{"formula": "orthorhombic Sc6PS4", "sg": "Cmcm", "xc": "r2SCAN", "average volume of scandium atoms by Bader partitioning [Å3]": 12.1, "average volume of phosphorus atoms by Bader partitioning [Å3]": 30.4, "average volume of sulfur atoms by Bader partitioning [Å3]": 24.4}
{"formula": "La2CuSn2", "sg": "C2/m", "xc": "r2SCAN", "average volume of lanthanum atoms by Bader partitioning [Å3]": 25.8, "average volume of copper atoms by Bader partitioning [Å3]": 19.3, "average volume of tin atoms by Bader partitioning [Å3]": 32.6}